Simulation summary

compound & case & functional & shortest distance from the molecule's Ta to the surface's W [Å] & shortest distance from the molecule's Cl to the surface's W [Å] & elongation of the molecule's most stretched Ta-Cl bond on adsorption [%] & net Bader charge of the adsorbed molecule [e] \\
\hline
bare (110) face of tungsten & TaCl5 adsorbed, slab cell with a surface area of 1.13 nm² & r2SCAN+rVV10 & 2.77 & 2.46 & 11 & -1.32 \\